Calculated properties

RPBE//r2SCAN+rVV10 predicts that the etch step *PtO + *O → PtO2(g) (the Pt is an adatom, and takes O from the terrace) on Pt(111) with 0.9 O per nm² on its terrace (1.07 nm² cell) (remark: not checked against measurements; a structure isn't fully relaxed; its electronic state is in doubt) has a reaction energy to the adsorbed product in its lowest form found of -0.35 eV and an E_des of the product from its lowest-energy adsorbed state found of 1.61 eV.

rev-vdW-DF2 on r2SCAN+rVV10 geometries predicts that the reaction Si-C + HCl → Si-Cl + H-C of one molecule with one Si-C bond in organosilicate glass (SiCOH) with CH2 as a quarter of its bridges (modelled as Si32C16O48H32) (at one 1.9 Å bond picked for a low product, with the attacked Si bonded to 1 O and 3 C, and the leaving C to 2 H and 2 Si at angles of 108°, 109° and 117° to the bond) (remark: the same calculation in r2SCAN+rVV10 missed its lab check on reaction energies; the glass is a bond-switching model) has an energy of reaction from the separated gas molecule and glass, negative when energetically favored of -1.01 eV.

rev-vdW-DF2//r2SCAN+rVV10 gives the reaction BCl3 → BCl2* + Cl* (opening one of the surface's Si-O bonds) on dehydrated amorphous SiO₂ with 1.4 free OH groups per nm² and strained, exposed Si atoms (1.45 nm² cell) (remark: not checked against measurements; one patch of a glass that a learned potential made; the slab has a lower form) a reaction energy from the separated reactants to the adsorbed products of -1.66 eV.

RPBE//rev-vdW-DF2 predicts that the surface reaction CH₂CC(ads) + O(ads) → CHCC(ads) + OH(ads) on Mo(110) (remark: not checked against measurements) has a ΔEr (each adsorbed species calculated separately) of 0.87 eV.